{"compound": "cubic Sr2ZrSnO6", "space_group": "Fm-3m", "method": "vdW-DF-C09", "remark": "doubtful: it includes the strain energy of another functional's geometry", "heat of formation [eV/atom]": -3.1}
{"compound": "rhombohedral HfSiC2", "space_group": "R3m", "method": "MACE-MPA-0 (machine-learned potential)", "softest optical mode frequency at q = 0 (negative if unstable) [cm⁻¹]": 65.94}
{"compound": "hexagonal NbMnFe4", "space_group": "P-6m2", "method": "r2SCAN", "total magnetic moment per atom [μB per atom]": 1.9}
{"compound": "rhombohedral Mg5ZnS6", "space_group": "R3", "method": "HSE06@PBE", "computed E_g^dir [eV]": 4.125}
{"compound": "hexagonal ordered W0.5Mo0.5Co3", "space_group": "P-6m2", "system": "uniaxial [0001] strain of +1%", "method": "PBE", "unit-cell edge length a [angstrom]": 5.091, "c-axis length [angstrom]": 4.128, "ρ [g/cc]": 11.35, "average nearest-neighbor distance [angstrom]": 2.494, "distance from molybdenum to the closest atom in its first coordination shell [angstrom]": 2.546, "longest center-to-vertex distance in the Mo coordination polyhedron [angstrom]": 2.555}
{"compound": "trigonal YGaN2", "space_group": "P3m1", "method": "PET-OMat-S (machine-learned potential)", "remark": "without LO-TO splitting", "highest optical phonon frequency at Γ [cm⁻¹]": 601}
{"compound": "orthorhombic ordered Fe2Ga0.5Al0.5B2", "space_group": "Cmmm", "method": "MACE-MPA-0 (machine-learned potential)", "volume per atom [Å^3/atom]": 9}
{"compound": "Mn2AsPSe6", "system": "sheet, constrained to the Mn2AsPS6 lattice", "method": "r²SCAN+rVV10", "remark": "doubtful: a control may not isolate what it is meant to, or may not be quite as described", "total magnetic moment per atom [μB per atom]": 0.7}